Calculated properties

compound, case, theory, remark, "In 1s binding energy shift in the initial-state approximation, relative to the In mean in the pristine film [eV]", "In 1s binding energy shift without final-state effects, relative to the same atom in the absence of the defect [eV]"
amorphous oxide with a metal composition of In:Ga:Zn = 5:1:6, "In atom (with a share of the trapped electrons; neighbours O at 2.04, 2.10 and 2.25 Å; nearest metal Zn at 2.83 Å; 1.65 Å from the defect) at an O vacancy (charge 0; the missing O was bonded to 2 In and 2 Zn; nearest metals In at 1.6 Å, Zn at 1.8 Å, Zn at 2.1 Å, In at 2.3 Å and Ga at 3.7 Å)", r²SCAN, not checked against measurements; a learned potential made the glass; with the core hole its sign may differ, 0.27, 0.19
amorphous oxide with a metal composition of In:Ga:Zn = 4:2:3, "In atom (neighbours O at 2.16, 2.17, 2.20, 2.25 and 2.26 Å; H at 1.86 Å; nearest metal In at 3.16 Å; 1.86 Å from the defect) at interstitial H (charge -1; as H on metal; nearest metals In at 1.9 Å, In at 2.1 Å, In at 3.0 Å, Zn at 3.3 Å and Ga at 3.6 Å)", r²SCAN, "not checked against measurements; a learned potential made the glass; usually not the lowest form at this charge; without the cell's charged background, about 0.2 eV higher per unit of positive charge; with the core hole its sign may differ", -0.32, -0.32
low-density a-InGaZnO4 (ρ = 5.53 g/cm³), "In atom (bonded to 4 O; 3.29 Å from the defect) at an O vacancy holding one H (charge -1; as H on metal; the missing O was bonded to 1 In, 1 Ga and 2 Zn; nearest metals Ga at 1.9 Å, Zn at 2.0 Å, In at 2.2 Å, Zn at 2.7 Å and Ga at 3.5 Å)", r²SCAN, "not checked against measurements; a learned potential made the glass; it may ionize in a larger cell; metals trap two of the electrons, and in HSE06 such forms are almost never as stable as charge +1; without the cell's charged background, about 0.2 eV higher per unit of positive charge; with the core hole its sign may differ", 0.08, -0.06
amorphous In-Ga oxide (In:Ga = 3:1), "In atom (bonded to 5 O; 3.87 Å from the defect) at interstitial H (charge -1; as a hydroxyl; nearest metals In at 2.7 Å, In at 2.7 Å, In at 2.7 Å, In at 2.8 Å and In at 2.9 Å)", r²SCAN, "not checked against measurements; a learned potential made the glass; it may ionize in a larger cell; metals trap two of the electrons, and in HSE06 such forms are almost never as stable as charge +1; without the cell's charged background, about 0.2 eV higher per unit of positive charge; with the core hole its sign may differ", 0.28, 0.07
amorphous In-Zn oxide (In:Zn = 1:3), "In atom (bonded to 6 O; 2.58 Å from the defect) at interstitial H (charge -1; as a hydroxyl; nearest metals Zn at 2.4 Å, In at 2.5 Å, Zn at 2.6 Å, In at 2.6 Å and Zn at 2.8 Å)", r²SCAN, "not checked against measurements; a learned potential made the glass; metals trap two of the electrons, and in HSE06 such forms are almost never as stable as charge +1; includes a lasting rearrangement of the glass; without the cell's charged background, about 0.2 eV higher per unit of positive charge; with the core hole its sign may differ", -0.22, -0.07
amorphous oxide with a metal composition of In:Ga:Zn = 5:1:3, "In atom (neighbours O at 2.09, 2.18, 2.27, 2.28 and 2.40 Å; H at 1.78 Å; nearest metal Zn at 2.92 Å; 1.78 Å from the defect) at interstitial H (charge -1; as H on metal; nearest metals In at 1.8 Å, Zn at 1.9 Å, In at 2.7 Å, Zn at 2.8 Å and Zn at 3.6 Å)", r²SCAN, "not checked against measurements; a learned potential made the glass; usually not the lowest form at this charge; without the cell's charged background, about 0.2 eV higher per unit of positive charge; with the core hole its sign may differ", -0.31, -0.40
amorphous In2O3, "In atom (bonded to 5 O; 2.69 Å from the defect) at interstitial H (charge +1; as a hydroxyl; nearest metals In at 2.5 Å, In at 2.5 Å, In at 2.7 Å, In at 2.8 Å and In at 2.9 Å)", r²SCAN, "not checked against measurements; a learned potential made the glass; without the cell's charged background, about 0.2 eV higher per unit of positive charge; with the core hole its sign may differ", 0.20, 0.27
amorphous oxide with a metal composition of In:Ga:Zn = 10:1:1, "In atom (bonded to 4 O and 1 H; to 5 O without the defect; 2.25 Å from the defect) at an O vacancy holding one H (charge +1; as H on metal; the missing O was bonded to 3 In; nearest metals In at 2.1 Å, In at 2.3 Å, In at 2.4 Å, In at 2.9 Å and Zn at 3.2 Å)", r²SCAN, "not checked against measurements; a learned potential made the glass; without the cell's charged background, about 0.2 eV higher per unit of positive charge; with the core hole its sign may differ", 0.42, 0.28
amorphous oxide with a metal composition of In:Ga:Zn = 3:1:2, "In atom (bonded to 5 O and 1 H; to 6 O without the defect; 1.95 Å from the defect) at an O vacancy holding one H (charge +1; as H on metal; the missing O was bonded to 2 In and 2 Zn; nearest metals Zn at 1.9 Å, In at 2.1 Å, In at 2.9 Å, Zn at 3.1 Å and Ga at 3.1 Å)", r²SCAN, "not checked against measurements; a learned potential made the glass; without the cell's charged background, about 0.2 eV higher per unit of positive charge; with the core hole its sign may differ", 0.07, 0.18
amorphous oxide with a metal composition of In:Ga:Zn = 2:2:1, "In atom (bonded to 6 O; to 5 O without the defect; 2.94 Å from the defect) at interstitial H (charge -1; as a hydroxyl; nearest metals In at 2.6 Å, Ga at 2.7 Å, In at 2.8 Å, In at 2.9 Å and In at 2.9 Å)", r²SCAN, "not checked against measurements; a learned potential made the glass; the structure isn't a minimum in HSE06; metals trap two of the electrons, and in HSE06 such forms are almost never as stable as charge +1; includes a lasting rearrangement of the glass; without the cell's charged background, about 0.2 eV higher per unit of positive charge; with the core hole its sign may differ", 0.03, 0.06
amorphous oxide with a metal composition of In:Ga:Zn = 2:1:1, "In atom (bonded to 5 O; 3.14 Å from the defect) at interstitial H (charge -1; as a hydroxyl; nearest metals Ga at 2.4 Å, Zn at 2.6 Å, Ga at 2.6 Å, Ga at 2.6 Å and In at 2.9 Å)", r²SCAN, "not checked against measurements; a learned potential made the glass; the structure isn't a minimum in HSE06; metals trap two of the electrons, and in HSE06 such forms are almost never as stable as charge +1; includes a lasting rearrangement of the glass; without the cell's charged background, about 0.2 eV higher per unit of positive charge; with the core hole its sign may differ", 0.20, -0.01
amorphous In-Zn oxide (In:Zn = 2:1), "In atom (with a share of the trapped electrons; neighbours O at 2.21, 2.22, 2.25 and 2.36 Å; nearest metal Zn at 2.72 Å; 1.84 Å from the defect) at an O vacancy holding one H (charge -1; as H on metal; the missing O was bonded to 3 In and 1 Zn; nearest metals Zn at 1.8 Å, In at 1.8 Å, In at 2.2 Å, Zn at 2.9 Å and In at 3.2 Å)", r²SCAN, "not checked against measurements; a learned potential made the glass; it may ionize in a larger cell; metals trap two of the electrons, and in HSE06 such forms are almost never as stable as charge +1; without the cell's charged background, about 0.2 eV higher per unit of positive charge; with the core hole its sign may differ", 0.42, 0.13
amorphous oxide with a metal composition of In:Ga:Zn = 3:1:1, "In atom (neighbours O at 2.02, 2.07, 2.10 and 2.10 Å; nearest metal Ga at 3.13 Å; 2.7 Å from the defect) at an O vacancy (charge +2; the missing O was bonded to 3 In; nearest metals In at 2.6 Å, In at 2.6 Å, In at 2.7 Å, In at 3.1 Å and In at 3.5 Å)", r²SCAN, "not checked against measurements; a learned potential made the glass; without the cell's charged background, about 0.2 eV higher per unit of positive charge; with the core hole its sign may differ", 0.75, 0.91
"indium zinc oxide (amorphous, 5 In per 1 Zn)", "In atom (bonded to 5 O; 2.84 Å from the defect) at interstitial H (charge -1; as a hydroxyl; nearest metals In at 2.4 Å, In at 2.7 Å, In at 2.7 Å, In at 2.7 Å and In at 2.8 Å)", r²SCAN, "not checked against measurements; a learned potential made the glass; it may ionize in a larger cell; metals trap two of the electrons, and in HSE06 such forms are almost never as stable as charge +1; without the cell's charged background, about 0.2 eV higher per unit of positive charge; with the core hole its sign may differ", 0.19, 0.13
amorphous oxide with a metal composition of In:Ga:Zn = 4:1:1, "In atom (bonded to 5 O; to 6 O without the defect; 2.45 Å from the defect) at interstitial H (charge -1; as a hydroxyl; nearest metals Ga at 2.3 Å, In at 2.4 Å, In at 2.6 Å, Zn at 2.7 Å and In at 2.7 Å)", r²SCAN, "not checked against measurements; a learned potential made the glass; metals trap two of the electrons, and in HSE06 such forms are almost never as stable as charge +1; without the cell's charged background, about 0.2 eV higher per unit of positive charge; with the core hole its sign may differ", 0.16, 0.25
amorphous oxide with a metal composition of In:Ga:Zn = 1:1:2, "In atom (bonded to 6 O; 3.41 Å from the defect) at interstitial H (charge -1; as a hydroxyl; nearest metals Zn at 2.3 Å, In at 2.5 Å, In at 2.8 Å, Zn at 2.8 Å and Ga at 3.1 Å)", r²SCAN, "not checked against measurements; a learned potential made the glass; it may ionize in a larger cell; metals trap two of the electrons, and in HSE06 such forms are almost never as stable as charge +1; includes a lasting rearrangement of the glass; without the cell's charged background, about 0.2 eV higher per unit of positive charge; with the core hole its sign may differ", -0.17, 0.05